clean Cu(111) compared with amorphous SiO2 with an OH density of 4.1 nm⁻², initial uptake of RuO4 after the inhibitor pyrrole (100 Pa; a full layer wherever it stays), gas-phase precursor at a pressure of 10 Pa
functional: transition-state theory on rev-vdW-DF2//r2SCAN+rVV10 (no better than guessing on published processes)
remark: this method missed its lab check on sticking probabilities; first steps on ideal surfaces, not a film's selectivity; one patch of a glass that a learned potential made; the limits are for a further step that takes 1 s or no time; the slab has a lower form; this approach missed its lab check on selectivity; uptake on Cu(111) is rough; uptake on SiO2 is rough
lower bound on the uptake rate on Cu(111) relative to that on SiO2 at 150 °C, as log10: 12.2
lower bound on the uptake rate on Cu(111) relative to that on SiO2 at 250 °C, as log10: 10.7
lower bound on the uptake rate on Cu(111) relative to that on SiO2 at 350 °C, as log10: 9.6
upper limit of log10 of the uptake rate on Cu(111) over that on SiO2 at 150 °C: 24.7
upper limit of log10 of the uptake rate on Cu(111) over that on SiO2 at 250 °C: 23.1
upper limit of log10 of the uptake rate on Cu(111) over that on SiO2 at 350 °C: 21.9